{"compound": "4H-Ge", "space_group": "No. 194", "system": "-2.4% uniaxial strain along [11-20]", "method": "GFN1-xTB (tight binding)", "lowest optical phonon at the zone centre (negative if imaginary) [cm⁻¹]": 40.42}
{"compound": "W2N", "space_group": "No. 194", "method": "hybrid DFT (HSE06)", "density of states within about 0.2 eV of the Fermi level [states/eV per atom]": 0.389}